Crystal  Symmetry  Case  Functional  V/N [Å³/atom]
monoclinic GeWO5  P21  -  r2SCAN+rVV10  10.5
monoclinic SbAsSe4  P21/c  -  r2SCAN+rVV10  26.9
rhombohedral Fe6GeO8  R-3  -  r2SCAN+U  10.8
triclinic PdB3  P-1  -  DFT-r2SCAN  9.3
triclinic Ag5TiS4  P-1  -  r2SCAN+rVV10  18.8
orthorhombic Ir4Si3  Pnma  -  DFT-r2SCAN  14.0
orthorhombic WNiCu2  Pmc21  -  DFT-r2SCAN  12.4
orthorhombic TiAlAs2  Pnnm  -  r2SCAN+rVV10  19.8
orthorhombic Cs2RbI2  Cmcm  -  rev-vdW-DF2  54.4
orthorhombic La2MnCo17Ge4Si4  Fmmm  -  DFT-r2SCAN  12.9
monoclinic Ca4AuSb3  C2/m  -  DFT-r2SCAN  30.7
hexagonal ZrSiSe4  P63/mmc  -  r2SCAN+rVV10  25.8
trigonal V4MnIr  P3m1  -  DFT-r2SCAN  13.2
triclinic Gd2Ni2O5  P-1  -  r2SCAN+U  12.7
trigonal NaTlFeSc2S5  P3m1  -  DFT-r2SCAN  21.2
monoclinic NaZnBi6  P21/m  -  r2SCAN+rVV10  30.9
monoclinic Sr3PdZn2Sb4  Cm  no spin  DFT-r2SCAN  27.8
monoclinic GeRu2O6  P21/c  -  DFT-r2SCAN  10.1
delafossite-type CuNbN2  -  -  r2SCAN+rVV10  12.3
monoclinic RuSbTe4  P2/m  no spin  r2SCAN+rVV10  27.6
triclinic V2SiSe5  P-1  -  r2SCAN+rVV10  23.1
orthorhombic MoMn2C  Cmcm  -  DFT-PBEsol  10.0
monoclinic CaSn2  C2/m  -  r2SCAN+rVV10  26.7
monoclinic ordered Ta0.5Nb0.5GeAs3  C2/m  -  r2SCAN+rVV10  20.1